DFT (r2SCAN) predicts that B on Ga's site next to Cu on Ga's site in zinc-blende GaAs in F-43m (charge -1, Cs symmetry) has an average distance between the defect B and its 4 neighbouring As atoms in a supercell of 64 lattice sites sampled at a single k-point of 2.174 angstrom and a net spin magnetic moment of 1 Bohr magnetons.